With r2SCAN+rVV10, we obtain for bis(hexafluoroacetylacetonato)copper adsorbed on a full inhibitor layer of aniline (bound by aniline → C6H6N* + ½ H2; 5.4 per nm²), less one molecule per cell, on clean Cu(111) surface (1.48 nm² cell) (remark: crowded by its periodic images) a shortest distance from the molecule's Cu to an inhibitor's H of 2.43 Å, a height of the precursor's Cu above the undisturbed layer's top heavy atom of 3.2 Å and a net Bader charge of the adsorbed molecule of -0.24 e.
Calculations on bis(hexafluoroacetylacetonato)copper adsorbed on a full inhibitor layer of (dimethylamino)trimethylsilane (bound by SiMe3(NMe2) + H* → SiC3H9* + C2H7N; 2.8 per nm²) on amorphous SiO2 with 4.1 OH per nm² (1.45 nm² cell) with r2SCAN+rVV10 (remark: crowded by its periodic images; one patch of a glass that a learned potential made; the slab has a lower form) yield a shortest distance from the molecule's Cu to an inhibitor's H of 2.56 Å, a height of the precursor's Cu above the undisturbed layer's top heavy atom of 2.2 Å and a net Bader charge of the adsorbed molecule of -0.06 e.